First-principles data

Calculations on an Al-for-Fe substitution (next to 2 Fe and 10 Pt) in monoclinic Fe$_3$Pt$_5$ [P2/m] (1 out of 12) with DFT-PBEsol yield a substitution energy of -1.8 eV.
With DFT-r2SCAN, we obtain for Pr substituting for La (site 1 of 2) in La2W2O9 [P-1] (1 in 4) (remark: doubtful: it includes the strain energy of another functional's geometry) a substitution energy of 0.2 eV.
With DFT-PBEsol, we obtain for a Na-for-Mo substitution (site 2 of 2) in α-nickel molybdate (1 out of 4) a substitution energy of 7.3 eV.
Calculations on an O-for-C substitution (next to 3 Hf and 3 Zr) in triclinic Hf$_2$Zr$_2$C$_3$ [P$\bar{1}$] (1 out of 12) with DFT-HSE06 (remark: doubtful: it includes the strain energy of another functional's geometry) yield a substitution energy of -3.3 eV.
With DFT-HSE06, we obtain for a Ni-for-Pd substitution (12-fold site) in tetragonal Pd$_5$AgSi [P4/mmm] (1 out of 20) a substitution energy of 1.1 eV.
Calculations on Pt on a lattice site in hexagonal-diamond germanium (1 out of 36) with PET-MAD-S 1.6 (machine-learned potential) yield a substitution energy of 0.4 eV.
Calculations on a B-for-Ga substitution in beta-gallium(II) sulfide [P6$_3$/mmc] (1 out of 16) with DFT (LDA) (remark: doubtful: it includes the strain energy of another functional's geometry) yield a substitution energy of 1.4 eV.
With r2SCAN+rVV10, we obtain for a N-for-O substitution (site 3 of 3) in monoclinic NaCr$_3$O$_8$ [C2/m] (1 out of 24) a substitution energy of 4.2 eV.
Calculations on a Se-for-Cl substitution in monoclinic Na$_2$CoF$_2$Cl$_2$ [C2/m] (1 out of 8) with DFT-HSE06 (remark: doubtful: it includes the strain energy of another functional's geometry) yield a substitution energy of 3.4 eV.
Calculations on a Se-for-O substitution (site 2 of 3) in monoclinic Ba$_6$O$_5$F [C2/m] (1 out of 15) with MACE-MPA-0 (machine-learned potential) yield a substitution energy of 2.5 eV.
With DFT (LDA), we obtain for a Ge-for-In substitution (6-fold site) in orthorhombic barium indate (1 out of 8) (remark: doubtful: it includes the strain energy of another functional's geometry) a substitution energy of 0.2 eV.
With DFT-PBEsol, we obtain for As substituting for C (site 1 of 3) in B4C [Cm] (1 in 12) a substitution energy of 3.9 eV.
With OFR2, we obtain for As substituting for Te (site 1 of 3) in Sc4STe5 [P-1] (1 in 15) (remark: doubtful: it includes the strain energy of another functional's geometry) a substitution energy of 0.8 eV.
With MACE-MPA-0 (machine-learned potential), we obtain for a Mo-for-Si substitution (site 3 of 3) in 6H-silicon carbide (1 out of 24) a substitution energy of 3.3 eV.
Calculations on a Be-for-Pt substitution in L12 TiPt$_3$ [Pm$\bar{3}$m] (1 out of 24) with TM (remark: doubtful: it includes the strain energy of another functional's geometry) yield a substitution energy of 1.2 eV.
With DFT-r2SCAN, we obtain for a Zr-for-Ti substitution (8-fold site) in tetragonal Ti$_4$WRu$_3$ [P4/mmm] (1 out of 16) a substitution energy of 0.6 eV.
With MACE-MPA-0 (machine-learned potential), we obtain for a Cu-for-Mg substitution in cubic rubidium magnesium chloride (RbMgCl$_3$) [Pm$\bar{3}$m] (1 out of 7) a substitution energy of 4.5 eV.
Calculations on a Si-for-P substitution in trigonal GaAlPAs [P3m1] (1 out of 9) with DFT-PBEsol (remark: doubtful) yield a substitution energy of 2.1 eV.
Calculations on a Sn-for-Si substitution (site 1 of 3) in tetragonal Fe$_4$TiSi$_3$ [P4/mmm] (1 out of 12) with r2SCAN+rVV10 yield a substitution energy of 3.0 eV.
Calculations on a Eu-for-Sr substitution in rhombohedral Sr$_2$Ir$_3$Rh [R$\bar{3}$m] (1 out of 8) with PET-OMat-S (machine-learned potential) yield a substitution energy of -0.8 eV.
With PET-OMat-S (machine-learned potential), we obtain for Au substituting for Zn (site 2 of 2) in CdHgZnS3 [Pmm2] (1 in 4) a substitution energy of 2.3 eV.
With DFT (LDA), we obtain for a P-for-N substitution in tetragonal Ga$_4$NAs$_2$Sb [I$\bar{4}$] (1 out of 4) (remark: doubtful: it includes the strain energy of another functional's geometry) a substitution energy of -0.1 eV.
Calculations on a Ge-for-In substitution in cubic AuCu$_4$In [F$\bar{4}$3m] (1 out of 4) with DFT-PBEsol yield a substitution energy of 0.7 eV.
Calculations on a B-for-C substitution in rhombohedral TiTaCN [R3m] (1 out of 7) with DFT-PBEsol yield a substitution energy of 0.6 eV.
Calculations on an Au-for-Mg substitution in orthorhombic Ca$_3$MgO$_4$ [Pmmm] (1 out of 4) with r2SCAN+D3(BJ) yield a substitution energy of 5.7 eV.
With DFT-PBEsol, we obtain for an Ag-for-Ir substitution (site 1 of 2) in tetragonal Zr$_2$MnIr$_2$CuAl$_2$ [P$\bar{4}$m2] (1 out of 8) a substitution energy of 2.3 eV.
With AM05, we obtain for Re substituting for W in WAl5 [P6322] (1 in 6) (remark: doubtful: it includes the strain energy of another functional's geometry) a substitution energy of -0.3 eV.
With PET-OMat-S (machine-learned potential), we obtain for an Al-for-Ge substitution in hexagonal Nb$_4$GeC$_2$Sb [P$\bar{6}$m2] (1 out of 4) a substitution energy of 0.3 eV.
Calculations on a Cr-for-Mn substitution (next to 4 Al and 8 Mn) in tetragonal Mn$_2$FeAl [P4mm] (1 out of 16) with r2SCAN+rVV10 (remark: doubtful: it includes the strain energy of another functional's geometry) yield a substitution energy of -0.1 eV.
With PET-OMat-S (machine-learned potential), we obtain for an Y-for-La substitution in cubic La$_3$CSb [Pm$\bar{3}$m] (1 out of 24) a substitution energy of 0.0 eV.
With DFT-HSE06, we obtain for Zn substituting for Mg (12-fold site) in Mg8YAg4 [C2/m] (1 in 16) (remark: doubtful: it includes the strain energy of another functional's geometry) a substitution energy of -0.1 eV.
Calculations on Sb substituting for Ta in 1T-TaS2 [P-3m1] (1 in 9) with DFT-r2SCAN (remark: doubtful: it includes the strain energy of another functional's geometry) yield a substitution energy of 3.0 eV.